DFT results

Zr5Al2Sn (space group I4/mcm)
functional: r²SCAN
C11: 203 GPa
C12: 47.4 GPa
C13: 78.2 GPa
C33: 135 GPa
C44: 59.4 GPa
C66: 67.2 GPa

AgRhGeS4 (space group Imma)
functional: r2SCAN shifted to the HSE06 gap
refractive index extrapolated to infinite wavelength: 3.24
high-frequency dielectric constant ε_∞: 10.5
589 nm refractive index: 4.01
long-wavelength birefringence: 0.080
589 nm birefringence: 0.195
energy at which direct absorption first reaches 1 per micrometre: 1.70 eV